DFT results

compound, system, method, remark, monolayer formation energy per molecule from the uncoated substrate and the vapor (negative values favorable) [eV]
clean alpha-Al₂O₃ (0001), "ordered monolayer of the thiol C11H24OS (R-SH → RS* + H*, R = 11-hydroxyundecyl, H* on a surface anion), 2.56 molecules per nm², 1 per cell", optB88-vdW on rev-vdW-DF2 geometries, not checked against measurements, -2.72